Simulation summary

α-cristobalite SiO₂(101) slab with 4.9 single Si–OH groups per square nanometer of surface, reaction O-Zr(NEtMe)3* → O-Zr(NEtMe)(NMeCHMe)* + HNEtMe (hydrogen transfer between ligands; following O-H* + Zr(NEtMe)4 → O-Zr(NEtMe)3* + HNEtMe; the grafted Zr is bonded to one O and one OH of the surface), 1.63 nm² cell
functional: transition-state theory on HSE06-D3(BJ)//r2SCAN+rVV10
remark: not checked against measurements; the products lie above the transition state
log_10 of the elementary rate constant k in s⁻¹ for passage over the barrier at T = 100 °C: -3.5
log_10 of the elementary rate constant k in s⁻¹ for passage over the barrier at T = 200 °C: 0.0
log_10 of the elementary rate constant k in s⁻¹ for passage over the barrier at T = 300 °C: 2.3
log_10 of the elementary rate constant k in s⁻¹ for passage over the barrier at T = 400 °C: 3.9

monoclinic HfO2 (space group P21/c), In on Hf's site next to S on O's site, charge +3, on the O site with 4 Hf at 2.14 to 2.25 Å, atom: Hf with 6 O at 1.97 to 2.34 Å and 1 S at 2.67 Å, 2.4 Å from the defect
functional: HSE06 ΔSCF on r2SCAN geometries
remark: such values missed their lab check, which had only other elements; the frozen core may make Hf's shifts 10 to 20% too large
Hf 4f core-electron binding energy shift (ΔCEBE) relative to the pristine lattice: 0.44 eV

fluorinated α-Al2O3(0001), with 10.2 F per nm², ligand transfer F* + Al(C2H5)3 → C2H5* + AlF(C2H5)2, which hands C2H5 to a top Al atom (originally bonded to 2 O and 2 F), 1.37 nm² cell
functional: RPBE//r2SCAN+rVV10
remark: not checked against measurements; the starting site has a lower form
reactant adsorption energy before reaction (negative means binding): 0.30 eV
reaction energy from the separated reactants to the separated products: -0.34 eV
reaction energy before product desorption, relative to the separated reactants: -0.08 eV
desorption energy of the gaseous reaction product: -0.26 eV

Cl occupying the oxygen site in amorphous 3:1:1 In-Ga-Zn oxide, at an O site originally bonded to In at 2.10 Å, In at 2.18 Å, In at 2.23 Å, In at 2.40 Å
functional: DD-PBE0
remark: a learned potential made the glass; not checked against measurements; one site in one model; includes a lasting rearrangement of the glass
Fermi level, counted upwards from the conduction band minimum, at which the ion takes two electrons and parts into a neutral O vacancy and a distant ion (charge +1): 1.09 eV

amorphous In-Ga mixed oxide with a molar In-to-Ga ratio of 1:5, Ga atom (bonded to 5 O; 3.45 Å from the defect) at an O vacancy holding one H (charge -1; as H on metal; the missing O was bonded to 1 In and 2 Ga; nearest metals In at 1.8 Å, Ga at 2.0 Å, Ga at 2.2 Å, Ga at 3.3 Å and Ga at 3.5 Å)
functional: r2SCAN meta-GGA
remark: not checked against measurements; a learned potential made the glass; metals trap two of the electrons, and in HSE06 such forms are almost never as stable as charge +1; without the cell's charged background, about 0.2 eV higher per unit of positive charge; with the core hole its sign may differ
initial-state Ga 1s core-level binding energy shift relative to the Ga average in the defect-free film: 0.03 eV
initial-state contribution to the Ga 1s binding energy shift, referenced to the same atom with no defect present: -0.08 eV

reaction AlH(Cp)* → Al(Cp)* + H* on Al-terminated Ni2Al3(10-11)
functional: RPBE//rev-vdW-DF2
remark: the top lies below the separated reactants or products
activation energy (Ea) relative to the adsorbed reactant state: -0.23 eV

single Cs atom on S-deficient freestanding monolayer 1T-HfS₂, with a closest pair of S atoms removed from the top and bottom surfaces, where it lands, in a periodic sheet of 46 atoms
functional: HSE06+rVV10 on r2SCAN+rVV10 geometries
HOMO energy relative to the vacuum level on the atom's side: -3.93 eV
E_LUMO vs. vacuum level on the side with the atom: -3.64 eV

Cd-substituted SiGe (F-43m, Si-site dopant fraction 6.25%, dopant concentration 1.5×10²¹ cm⁻³), ordered alloy, periodic array of neutral dopants, at the undoped r2SCAN lattice, no spin-orbit coupling
functional: TASK on r2SCAN geometries
remark: the same calculation in HSE06 missed its lab check
calculated dopant-induced band-gap change ΔEg between host-derived band edges: -0.384 eV

Si-O scission by HF₂⁻(aq) in SiF₃-OSn(OH)₃ (Sn silicate cluster), 3 further explicit waters, etchant at 1 mol/L, associative path
functional: ωB97M-V/C-PCM//B3LYP-D4
remark: this method missed its lab check; another path, with a much lower barrier, may be taken instead; the metal has fewer neighbors than in many solids, so may react far more easily than its film; the metal may hold too few waters; forms with a further bridge, which can be much lower, were left out
Gibbs energy of activation at 25 °C taken as the largest increase from the reactants or any preceding minimum: 28.4 kJ mol⁻¹
log10 of the reaction rate per bond in 1/s from the Eyring equation at 25 °C with 1 M etchant: 7.8

amorphous Ga-Zn mixed oxide with a molar Ga-to-Zn ratio of 1:2, Zn atom (bonded to 4 O; 3.15 Å from the defect) at interstitial H (charge -1; as H on metal; nearest metals Zn at 1.6 Å, Zn at 1.7 Å, Zn at 2.9 Å, Zn at 3.1 Å and Ga at 3.2 Å)
functional: LAK on r2SCAN geometries
remark: such values missed their lab check; a learned potential made the glass; usually not the lowest form at this charge; the sign means little, as η is near 1
nuclear quadrupole coupling constant C_Q of ⁶⁷Zn: 15.9 MHz

amorphous In-Ga mixed oxide with a molar In-to-Ga ratio of 2:1, O atom (bonded to 4 In; 3.77 Å from the defect) (the lower in coupling of 2 such) at an O vacancy with one H 4.3 Å away (charge -1; as H on metal; the missing O was bonded to 2 In and 1 Ga; the metals nearest to the vacant site are In at 1.8 Å, In at 2.0 Å, In at 2.2 Å, In at 2.3 Å and In at 3.8 Å)
functional: LAK on r2SCAN geometries
remark: such values missed their lab check; a learned potential made the glass; it may ionize in a larger cell; metals trap two of the electrons, and in HSE06 such forms are almost never as stable as charge +1
¹⁷O C_Q: -2.01 MHz

non-crystalline In–Ga–Zn oxide with [In]:[Ga]:[Zn] = 1:1:4, O atom (of a hydroxyl; neighbours Ga at 1.87 Å (which has 4 O), Ga at 1.94 Å (5 O); H at 0.990 Å; 0.99 Å from the defect) at interstitial H (charge +1; as a hydroxyl; nearest metals Zn at 2.3 Å, Ga at 2.4 Å, Zn at 2.5 Å, Ga at 2.6 Å and Zn at 3.1 Å)
functional: r2SCAN meta-GGA
remark: not checked against measurements; a learned potential made the glass; includes a lasting rearrangement of the glass; without the cell's charged background, about 0.2 eV higher per unit of positive charge; with the core hole its sign may differ
initial-state O 1s core-level binding energy shift relative to the O average in the defect-free film: 0.90 eV
initial-state contribution to the O 1s binding energy shift, referenced to the same atom with no defect present: 0.96 eV

aqueous conversion of [Bi(NH2OH)(OH)(H2O)6]²⁺ (distorted dodecahedral, singlet, ligand bound by 1 amine N, protonated at O on N) to [Bi(NH2OH)(OH)(H2O)4]²⁺ (octahedral, singlet, ligand bound by 1 O on N, protonated at amine N), balanced by liquid water; ligand, in any protonation state: hydroxylamine
functional: PBE0-D3(BJ)/SMD//B3LYP-D4 with no outer waters
remark: not checked against measurements
ΔG⦵ at 25 °C: -20.4 kJ mol⁻¹

rhombohedral InGaZnO₄ (R3m) with B substituting for 11.1% of the Zn (1.4×10²¹ dopants per cm³), crystal with Ga and Zn in separate layers, periodic array of neutral dopants, at the undoped r2SCAN lattice, site symmetry m, no spin-orbit coupling
functional: TASK on r2SCAN geometries
remark: not checked against measurements; another form is close in energy, and other methods may prefer it
rigid-band Fermi level above the CBM of the pristine host at the same electron density: 1.249 eV
DOS(EF) of the pristine host under equivalent rigid-band electron doping: 2.1e+21 per eV per cm³

adsorbate-free buckled-dimer Si(100)-p(2×2) surface, one impact of a neutral 5 eV F atom, incident along the normal, aimed at a point 0.1 Å from the highest Si atom, on a line that passes 0.10 Å from Si at the top and 1.82 Å from Si 1.4 Å below the top, slab at 0 K, at the moment of the greatest force on the projectile
functional: r2SCAN molecular dynamics
remark: the total energy wasn't well conserved; one trajectory, not a mean
Ek(projectile): 1.07 eV

CH4 adsorbed on GaN(0001), with three F for every four top Ga atoms, coverage 0.95 per nm², intact
functional: ωB97M-V//r2SCAN+rVV10
remark: not checked against measurements; the slab has an unscreened polarization field; a bond of the surface opens
ΔE_ads (negative means binding): -0.25 eV